Crystal & Symmetry & Case & Functional & Theoretical bandgap [eV] \\
\hline
CaZnO2 & P3m1 & +1% biaxial strain in the (0001) plane & PBE0@PBE & 4.66 \\
MnFePtNi & P3m1 & - & r2SCAN & 0.00 \\
CdSnO2 & P4mm & external pressure of 2 GPa & HSE06 & 0.94 \\
Li2Zn2PAs & R3m & +3.6% biaxial strain in the (0001) plane, other dimensions held & HSE06@PBE & 1.26 \\